{"compound": "Mo₅Ge₃", "space_group": "I4/mcm, #140", "method": "r2SCAN", "computed electronic band gap [eV]": 0.0, "experiment": "band gap = 0 eV (metallic, no gap)"}
{"compound": "ordered Al₀.₇₅Ga₀.₂₅P", "space_group": "P4̄3m, #215", "method": "SCAN", "computed electronic band gap [eV]": 1.9}